First-principles data

CuGaS$_{2}$ in #156 by MACE-MPA-0 (machine-learned potential) → second-order elastic constant C$_{44}$ 19.35 GPa
CoNiCu in #156 by PET-OMat-S (machine-learned potential) → second-order elastic constant C$_{44}$ 62.74 GPa, Voigt-Reuss-Hill Poisson ratio ν$_{VRH}$ 0.313, isotropic aggregate V$_{P}$ 5.553 km s⁻¹, aggregate shear-wave velocity V$_{S}$ 2.895 km s⁻¹, Debye characteristic temperature from elastic data 431.9 K
Ni$_{3}$Ag$_{3}$Sn$_{2}$ in #115 by SevenNet-l3i5 (machine-learned potential) (remark: doubtful: it relaxed to a cell whose proportions differ from the given one's by over 8%) → second-order elastic constant C$_{44}$ 31.23 GPa, Voigt-Reuss-Hill Poisson ratio ν$_{VRH}$ 0.406
CoPtNi in I4mm by EAM (force field) → second-order elastic constant C$_{44}$ 92.64 GPa, Voigt-Reuss-Hill Poisson ratio ν$_{VRH}$ 0.366, isotropic aggregate V$_{P}$ 4.313 km s⁻¹, aggregate shear-wave velocity V$_{S}$ 1.980 km s⁻¹, Debye characteristic temperature from elastic data 289.9 K